Computed values

## YCo2GeP [I4mm]
r²SCAN results
ε2 at 0.5 eV excluding the intraband (Drude) term: 35
ε2 at 0.75 eV excluding the intraband (Drude) term: 29
ε2 at 1 eV excluding the intraband (Drude) term: 20
ε2 at 1.25 eV excluding the intraband (Drude) term: 13
ε2 at 1.5 eV excluding the intraband (Drude) term: 13
ε2 at 2 eV excluding the intraband (Drude) term: 12

## HT-TiPtGe [Pnma]
r²SCAN results
ε2 at 3 eV excluding the intraband (Drude) term: 14
ε2 at 5 eV excluding the intraband (Drude) term: 11

## BiCa₂Sb [R3m]
r2SCAN+rVV10 results
ε2 at 0.5 eV excluding the intraband (Drude) term: 6.1
ε2 at 0.75 eV excluding the intraband (Drude) term: 3.0
ε2 at 1 eV excluding the intraband (Drude) term: 2.5
ε2 at 1.25 eV excluding the intraband (Drude) term: 2.7
ε2 at 1.5 eV excluding the intraband (Drude) term: 3.8
ε2 at 2 eV excluding the intraband (Drude) term: 12

## Y6Cu2Au [Immm]
r²SCAN results
ε2 at 3 eV excluding the intraband (Drude) term: 6.8
ε2 at 5 eV excluding the intraband (Drude) term: 5.2

## LaNi2Sb2 [C2/m]
r²SCAN results
ε2 at 0.5 eV excluding the intraband (Drude) term: 30
ε2 at 0.75 eV excluding the intraband (Drude) term: 26
ε2 at 1 eV excluding the intraband (Drude) term: 25
ε2 at 1.25 eV excluding the intraband (Drude) term: 23
ε2 at 1.5 eV excluding the intraband (Drude) term: 20
ε2 at 2 eV excluding the intraband (Drude) term: 14

## Ca3ZrRh4 [P4/mmm]
r²SCAN results
ε2 at 3 eV excluding the intraband (Drude) term: 8.0
ε2 at 5 eV excluding the intraband (Drude) term: 8.7

## RhGaAl4 [I41/amd]
r²SCAN results
ε2 at 0.5 eV excluding the intraband (Drude) term: 101
ε2 at 0.75 eV excluding the intraband (Drude) term: 40
ε2 at 1 eV excluding the intraband (Drude) term: 23
ε2 at 1.25 eV excluding the intraband (Drude) term: 16
ε2 at 1.5 eV excluding the intraband (Drude) term: 10
ε2 at 2 eV excluding the intraband (Drude) term: 11

## La5AuSn2 [Pbam]
r²SCAN results
ε2 at 3 eV excluding the intraband (Drude) term: 9.4
ε2 at 5 eV excluding the intraband (Drude) term: 7.2

## AlPd₈Si₂ [C2/m]
r²SCAN results
ε2 at 3 eV excluding the intraband (Drude) term: 11
ε2 at 5 eV excluding the intraband (Drude) term: 5.7

## CNZr₂ [P4/mmm]
r²SCAN results
ε2 at 3 eV excluding the intraband (Drude) term: 5.5
ε2 at 5 eV excluding the intraband (Drude) term: 10

## Ag₅S₆Te [C2/m]
r²SCAN results
ε2 at 3 eV excluding the intraband (Drude) term: 11
ε2 at 5 eV excluding the intraband (Drude) term: 6.1

## GaNScY₂ [P4/mmm]
r²SCAN results
ε2 at 3 eV excluding the intraband (Drude) term: 13
ε2 at 5 eV excluding the intraband (Drude) term: 6.4

## YGaSi [P63/mmc]
r²SCAN results
ε2 at 3 eV excluding the intraband (Drude) term: 13
ε2 at 5 eV excluding the intraband (Drude) term: 9.6

## HfZr4N6 [Cmcm]
r²SCAN results
ε2 at 3 eV excluding the intraband (Drude) term: 3.5
ε2 at 5 eV excluding the intraband (Drude) term: 6.5

## AuSc₂Zn [P4/mmm]
r²SCAN results
ε2 at 0.5 eV excluding the intraband (Drude) term: 50
ε2 at 0.75 eV excluding the intraband (Drude) term: 57
ε2 at 1 eV excluding the intraband (Drude) term: 27
ε2 at 1.25 eV excluding the intraband (Drude) term: 19
ε2 at 1.5 eV excluding the intraband (Drude) term: 15
ε2 at 2 eV excluding the intraband (Drude) term: 10

## IrNi₂Ta [Cmcm]
r²SCAN results
ε2 at 3 eV excluding the intraband (Drude) term: 25
ε2 at 5 eV excluding the intraband (Drude) term: 11

## HoInZn [P6₃/mmc]
r²SCAN results
ε2 at 0.5 eV excluding the intraband (Drude) term: 89
ε2 at 0.75 eV excluding the intraband (Drude) term: 25
ε2 at 1 eV excluding the intraband (Drude) term: 14
ε2 at 1.25 eV excluding the intraband (Drude) term: 22
ε2 at 1.5 eV excluding the intraband (Drude) term: 24
ε2 at 2 eV excluding the intraband (Drude) term: 11

## As₄BaNi₂Sr [Amm2]
r²SCAN results
ε2 at 0.5 eV excluding the intraband (Drude) term: 49
ε2 at 0.75 eV excluding the intraband (Drude) term: 35
ε2 at 1 eV excluding the intraband (Drude) term: 23
ε2 at 1.25 eV excluding the intraband (Drude) term: 18
ε2 at 1.5 eV excluding the intraband (Drude) term: 16
ε2 at 2 eV excluding the intraband (Drude) term: 13

## AgEu₂Si₃ [Fddd]
r²SCAN results
ε2 at 0.5 eV excluding the intraband (Drude) term: 34
ε2 at 0.75 eV excluding the intraband (Drude) term: 20
ε2 at 1 eV excluding the intraband (Drude) term: 16
ε2 at 1.25 eV excluding the intraband (Drude) term: 15
ε2 at 1.5 eV excluding the intraband (Drude) term: 13
ε2 at 2 eV excluding the intraband (Drude) term: 13

## BPt₆SbSr₂ [R3̄m]
r²SCAN results
ε2 at 0.5 eV excluding the intraband (Drude) term: 48
ε2 at 0.75 eV excluding the intraband (Drude) term: 46
ε2 at 1 eV excluding the intraband (Drude) term: 43
ε2 at 1.25 eV excluding the intraband (Drude) term: 37
ε2 at 1.5 eV excluding the intraband (Drude) term: 30
ε2 at 2 eV excluding the intraband (Drude) term: 17

## CaMg₂Pd₂ [I4/mmm]
r²SCAN results
ε2 at 0.5 eV excluding the intraband (Drude) term: 49
ε2 at 0.75 eV excluding the intraband (Drude) term: 29
ε2 at 1 eV excluding the intraband (Drude) term: 25
ε2 at 1.25 eV excluding the intraband (Drude) term: 22
ε2 at 1.5 eV excluding the intraband (Drude) term: 19
ε2 at 2 eV excluding the intraband (Drude) term: 9.1

## NbRuTa₆ [I4/mmm]
r²SCAN results
ε2 at 3 eV excluding the intraband (Drude) term: 19
ε2 at 5 eV excluding the intraband (Drude) term: 15

## Ga₂Si₄Sr₃ [C2/m]
r²SCAN results
ε2 at 3 eV excluding the intraband (Drude) term: 23
ε2 at 5 eV excluding the intraband (Drude) term: 6.9

## B₄ScV [P6/mmm]
r²SCAN results
ε2 at 0.5 eV excluding the intraband (Drude) term: 42
ε2 at 0.75 eV excluding the intraband (Drude) term: 42
ε2 at 1 eV excluding the intraband (Drude) term: 36
ε2 at 1.25 eV excluding the intraband (Drude) term: 30
ε2 at 1.5 eV excluding the intraband (Drude) term: 27
ε2 at 2 eV excluding the intraband (Drude) term: 24